r²SCAN gives Be on Al's site in GaAl7N8 (Cm) (an ordered alloy, on the 4b site with 4 N neighbours at a mean 1.89 Å) a Bader charge on Be for defect charge state q = -1 of 1.73 e. r²SCAN gives Be on Si's site in β-Si3N4 (P63/m) a Bader charge on Be for defect charge state q = 0 of 1.74 e, a Bader charge on Be for defect charge state q = -1 of 1.74 e and a Bader charge on Be for defect charge state q = -2 of 1.74 e. r2SCAN+rVV10 predicts that Be replacing Al in aluminum antimonide has a Bader charge on Be for defect charge state q = -1 of 1.48 e. r2SCAN+rVV10 predicts that the reaction Be (adatom) + In (top layer) → Be (top layer) + In (adatom) (incorporation of an adatom) on clean (101̄0) surface of InN (1.61 nm² cell) (remark: a carrier lies partly on the slab's underside) has a Bader charge of the Be atom (as an adatom) of 1.65 e and a Bader charge of the Be atom (in the top layer) of 1.72 e. r2SCAN+rVV10 predicts that Be on W's site in 2H-WSe2 (P63/mmc) (remark: this charge state isn't settled) has a Bader charge on Be for defect charge state q = -3 of 1.60 e. r2SCAN+rVV10 predicts that a neutral Be atom on In's site in adsorbate-free InP(001) in the 2×4 mixed-dimer structure (2.77 nm² cell) has a Bader charge of the Be atom (in the top atomic layer) of 1.28 e, a Bader charge of the Be atom (in the second atomic layer (a fourfold site next to two cations)) of 1.45 e, a Bader charge of the Be atom (in the second atomic layer (a threefold site next to one cation)) of 1.51 e, a Bader charge of the Be atom (in the fourth atomic layer) of 1.61 e and a Bader charge of the Be atom (in the sixth atomic layer) of 1.61 e. r2SCAN+rVV10 predicts that Be on B's site in h-BN (P63/mmc) has a Bader charge on Be for defect charge state q = -1 of 1.71 e. r²SCAN gives Be on a lattice site in cubic diamond (carbon) (remark: this charge state isn't settled) a Bader charge on Be for defect charge state q = 0 of 1.62 e. r²SCAN predicts that Be replacing Ti in anatase titanium dioxide (remark: this charge state isn't settled) has a Bader charge on Be for defect charge state q = +4 of 1.77 e, a Bader charge on Be for defect charge state q = +1 of 1.77 e and a Bader charge on Be for defect charge state q = -2 of 1.78 e. r²SCAN predicts that Be on B's site in cubic BAs (F-43m) has a Bader charge on Be for defect charge state q = -1 of 1.55 e. r²SCAN predicts that Be replacing Si in alpha-quartz silica (remark: this charge state isn't settled) has a Bader charge on Be for defect charge state q = +3 of 1.78 e, a Bader charge on Be for defect charge state q = +2 of 1.77 e and a Bader charge on Be for defect charge state q = 0 of 1.77 e.